Calculated properties

Compound; Symmetry; System; Method; Remark; Highest stable charge [e]; Lowest stable charge [e]
monoclinic ZrO2; P21/c; Ge on Zr's site next to interstitial O; HSE06; shallow levels aren't counted; 2; -4